| Compound | System | Method | Remark | W self-interstitial migration energy along [010] [eV] | W self-interstitial migration energy along [-100] [eV] |
|---|---|---|---|---|---|
| W self-diffusion along the coincidence interface of W(001) with TiN(001) | surface cell ratio 8:9, misorientation 45°, ε1 = -0.2% and ε2 = -0.2% in TiN | RPBE | the same calculation in r2SCAN missed its lab check; an idealized interface; may depend on the cell's width | 2.55 | 2.55 |